Formula & Symmetry & Theory & Result \\
\hline
Rb2KHg2Cl7 & I4/mmm & r2SCAN+rVV10 & avg. Bader vol. (Rb) 29.5 Å³; avg. Bader vol. (K) 24.3 Å³; avg. Bader vol. (Hg) 18.8 Å³; avg. Bader vol. (Cl) 32.9 Å³ \\
C$_{11}$H$_9$F$_2$NO$_2$ & P-1, #2 & r2SCAN+rVV10 & elastic shear modulus 6.2 GPa; elastic modulus 16.1 GPa; Poisson's ratio 0.30; mass density 1.61 g/cc; bulk modulus 12.0 GPa; universal anisotropy 5.1 \\